[LC-ωPBE-D3(BJ)/SMD//B3LYP-D4] hydrolytic cleavage of the silicon–oxygen bond of the SiO2 model compound Si(OH)3-OSi(OH)F2 facilitated by aqueous H3PO4, 3 further explicit waters, etchant at 1 mol/L, associative path (remark: this method missed its lab check; the change with temperature is unreliable): log10 of the Eyring rate constant per bond (s⁻¹) at 80 °C and 1 M etchant = 0.9, log10 of the Eyring rate constant per bond (s⁻¹) at 160 °C and 1 M etchant = 0.7
[ωB97M-V/C-PCM//B3LYP-D4] attack by H2O2, with retention of its O–O bond, that ruptures the Sc–O bond of a ScF2(H2O)-OSc(OH)2(H2O) cluster representing Sc2O3 in aqueous medium, 3 further explicit waters, etchant at 1 mol/L, a path on which the metal first binds the new group (remark: this method missed its lab check; the change with temperature is unreliable; the metal has fewer neighbors than in many solids, so may react far more easily than its film; the metal may hold too few waters; ωB97M-V's barriers on metals are below measured ones; forms with a further bridge, which can be much lower, were left out): log10 of the Eyring rate constant per bond (s⁻¹) at 80 °C and 1 M etchant = 4.4
[PBE0-D3(BJ)/SMD//B3LYP-D4] H3O⁺-assisted cleavage of the Ge–N bond in GeF3-NH2 (a model cluster for the oxidized germanium nitride surface) by HF in water, 3 further explicit waters, etchant at 1 mol/L, its parts already together, associative path (remark: this method missed its lab check; the change with temperature is unreliable): log10 of the reaction rate per bond in 1/s from the Eyring equation at 80 °C with the preassociated etchant complex at 1 M = -1.6
[DLPNO-CCSD(T)/CBS//B3LYP-D4 plus ωB97M-V/SMD solvation] aqueous cleavage of the Si-O bond of SiH2(SiH3)-OH (a cluster model of silicon) by F⁻, 3 further explicit waters, etchant at 1 mol/L, associative path (remark: this method missed its lab check; the change with temperature is unreliable; rough, as its top isn't a saddle): log10 of the Eyring rate constant per bond (s⁻¹) at 80 °C and 1 M etchant = -1.7
[PBE0-D3(BJ)/SMD//B3LYP-D4] aqueous cleavage of the Ge-Ge bond of GeH-Ge at a corner of a ten-atom germanium cage capped with H, as on a (111) face (a cluster model of germanium), by HF2⁻, 3 further explicit waters, etchant at 1 mol/L, direct path with no adduct (remark: this method missed its lab check; the change with temperature is unreliable; rough, as its top isn't a saddle; ωB97M-V's barriers for Ge and SiGe are far above those from measured etch rates): log10 of the Eyring rate constant per bond (s⁻¹) at 80 °C and 1 M etchant = -12.4
[r2SCAN-D4/SMD//B3LYP-D4] cleavage of the Si–N bond of the silicon nitride cluster model SiF3-N(SiH3)2 by HF in aqueous solution, 2 further explicit waters, etchant at 1 mol/L, associative path (remark: this method missed its lab check; the change with temperature is unreliable; ωB97M-V's Si-N barriers are far below those from measured etch rates): log10 of the Eyring rate constant per bond (s⁻¹) at 80 °C and 1 M etchant = 7.5
[PBE0-D3(BJ)/SMD//B3LYP-D4] the aqueous cleavage of the Cd-Te bond of Cd(OH)(H2O)2-TeH (a cluster model of CdTe) by water, 3 further explicit waters, in pure water, hydrolysis (remark: this method missed its lab check; the change with temperature is unreliable; the metal has fewer neighbors than in many solids, so may react far more easily than its film; the metal may hold too few waters; ωB97M-V's barriers on metals are below measured ones): log10 of the reaction rate per bond in 1/s from the Eyring equation for pure water at 80 °C = 3.0, log10 of the reaction rate per bond in 1/s from the Eyring equation for pure water at 160 °C = 3.1
[LC-ωPBE-D3(BJ)/SMD//B3LYP-D4] solution-phase (water) oxidation of the Si-C bond of Si(OSiH3)(OH)2-CH3, a low-k organosilicate cluster model, by HO2⁻, 3 further explicit waters, etchant at 1 mol/L, multistep oxidation (remark: this method missed its lab check; the change with temperature is unreliable): log10 of the Eyring rate constant per bond (s⁻¹) at 80 °C and 1 M etchant = -10.8
[r2SCAN-D4/SMD//B3LYP-D4] HF-induced splitting of GeH2(SiH3)-SiH3 (SiGe model cluster) at its Ge–Si bond under aqueous conditions, 6 further explicit waters, etchant at 1 mol/L, direct path with no adduct (remark: this method missed its lab check; the change with temperature is unreliable; ωB97M-V's barriers for Ge and SiGe are far above those from measured etch rates): log10 of the Eyring rate constant per bond (s⁻¹) at 80 °C and 1 M etchant = -12.9
[r2SCAN-D4/SMD//B3LYP-D4] HF attack on Ga(OH)2(H2O)–OZn(OH)(H2O)2 with rupture of the Ga–O bond in aqueous solution (molecular model of indium, gallium, zinc or tin oxides such as IGZO or ITO), 3 further explicit waters, etchant at 1 mol/L, a path on which the metal first binds the new group (remark: this method missed its lab check; the change with temperature is unreliable; the metal has fewer neighbors than in many solids, so may react far more easily than its film; the metal may hold too few waters; ωB97M-V's barriers on metals are below measured ones; forms with a further bridge, which can be much lower, were left out): log10 of the Eyring rate constant per bond (s⁻¹) at 80 °C and 1 M etchant = 7.5
[ωB97M-V/C-PCM//B3LYP-D4] the aqueous cleavage of the Hf-O bond of Hf(OSiH3)2(OH)-OSiH3 (a cluster model of a silicate of Hf) by H3PO4, 3 further explicit waters, etchant at 1 mol/L, a path on which the metal first binds the new group (remark: this method missed its lab check; the change with temperature is unreliable; the metal has fewer neighbors than in many solids, so may react far more easily than its film; the metal may hold too few waters; ωB97M-V's barriers on metals are below measured ones; forms with a further bridge, which can be much lower, were left out): log10 of the Eyring rate constant per bond (s⁻¹) at 80 °C and 1 M etchant = 3.2, log10 of the Eyring rate constant per bond (s⁻¹) at 160 °C and 1 M etchant = 4.9
[LC-ωPBE-D3(BJ)/SMD//B3LYP-D4] reaction in which H2O2 in water oxidizes the indium–phosphorus bond of the InP model cluster In(OH)2(H2O)-PH2, 6 further explicit waters, etchant at 1 mol/L, multistep oxidation (remark: this method missed its lab check; the change with temperature is unreliable; the metal has fewer neighbors than in many solids, so may react far more easily than its film; the metal may hold too few waters; ωB97M-V's barriers on metals are below measured ones): log10 of the Eyring rate constant per bond (s⁻¹) at 80 °C and 1 M etchant = -9.2
[PBE0-D3(BJ)/SMD//B3LYP-D4] HF-mediated splitting of the Y–O bond in the Y(OH)2(H2O)-OSi(OH)3 cluster model of yttrium silicate in aqueous media, 3 further explicit waters, etchant at 1 mol/L, a path on which the metal first binds the new group (remark: this method missed its lab check; the change with temperature is unreliable; the metal has fewer neighbors than in many solids, so may react far more easily than its film; the metal may hold too few waters; ωB97M-V's barriers on metals are below measured ones; forms with a further bridge, which can be much lower, were left out): log10 of the Eyring rate constant per bond (s⁻¹) at 80 °C and 1 M etchant = 7.8
[ωB97M-V/C-PCM//B3LYP-D4] cleavage of the SiH2-Si back bond (the Si-Si bond) by aqueous OH⁻ and N(CH3)4⁺ on an edge of a ten-atom Si cluster capped with H, representing a Si(100) face, 3 further explicit waters, etchant at 1 mol/L, its parts already together, associative path (remark: this method missed its lab check; the change with temperature is unreliable): log10 of the reaction rate per bond in 1/s from the Eyring equation at 80 °C with the preassociated etchant complex at 1 M = 6.1
[PBE0-D3(BJ)/SMD//B3LYP-D4] HF-induced splitting of WO2(OH)-OWO2OH (WO3 model cluster) at its W–O bond under aqueous conditions, 1 further explicit water, etchant at 1 mol/L, a path on which the metal first binds the new group (remark: this method missed its lab check; the change with temperature is unreliable; the vibrations don't confirm a saddle; the metal has fewer neighbors than in many solids, so may react far more easily than its film; the metal may hold too few waters; ωB97M-V's barriers on metals are below measured ones; forms with a further bridge, which can be much lower, were left out): log10 of the Eyring rate constant per bond (s⁻¹) at 80 °C and 1 M etchant = 5.6
[PBE0-D3(BJ)/SMD//B3LYP-D4] reaction in water of the OH⁻ anion with the silicon nitride model compound Si(NH2)2(OH)-NHSiH3 to break the Si–N bond, 4 further explicit waters, etchant at 1 mol/L, associative path (remark: this method missed its lab check; the change with temperature is unreliable; ωB97M-V's Si-N barriers are far below those from measured etch rates): log10 of the Eyring rate constant per bond (s⁻¹) at 80 °C and 1 M etchant = 3.7